With rSCAN, we obtain for ordered LiI0.25Cl0.75 (space group Pm-3m, #221) (remark: doubtful: it includes the strain energy of another functional's geometry) an enthalpy of mixing ΔH_mix from the Fm-3m end members LiCl and LiI of 73.25 meV atom⁻¹.